water-induced Si-C bond scission in the Si(CH₂SiH₃)(OH)₂-CH₂SiH₃ cluster model of SiC or SiCO in aqueous solution, 3 additional explicit water molecules, pure water, direct pathway without an adduct by LC-ωPBE-D3(BJ)/SMD//B3LYP-D4 (remark: this method missed its lab check; the change with temperature is unreliable) → log10 of the per-bond transition state theory rate in s⁻¹ at 80 °C in pure H2O -18.2, log10 of the per-bond transition state theory rate in s⁻¹ at 160 °C in pure H2O -14.2
Si-C bond breaking by HF in the water-solvated Si(OSiH₃)₂(OH)-CH₃ cluster model of a low-permittivity organosilicate, 3 additional explicit H₂O, etchant at 1 mol L⁻¹, associative reaction path by LC-ωPBE-D3(BJ)/SMD//B3LYP-D4 (remark: this method missed its lab check; the change with temperature is unreliable) → per-bond log10 TST rate (rate in s⁻¹) for 1 M etchant at T = 80 °C -14.7
the aqueous cleavage of the Si-Ge bond of SiH2(OH)-GeH3 (a cluster model of SiGe) by water, 3 further explicit waters, in pure water, associative path by PBE0-D3(BJ)/SMD//B3LYP-D4 (remark: this method missed its lab check; the change with temperature is unreliable; ωB97M-V's barriers for Ge and SiGe are far above those from measured etch rates) → log10 of the per-bond transition state theory rate in s⁻¹ at 80 °C in pure H2O -1.4, log10 of the per-bond transition state theory rate in s⁻¹ at 160 °C in pure H2O -0.3
aqueous-phase Si–Cl scission of SiH₃-Cl by HF, 3 additional explicit H₂O, etchant at 1 mol L⁻¹, associative reaction path by r2SCAN-D4/SMD//B3LYP-D4 (remark: this method missed its lab check; the change with temperature is unreliable; rough, as its top isn't a saddle) → per-bond log10 TST rate (rate in s⁻¹) for 1 M etchant at T = 80 °C 6.0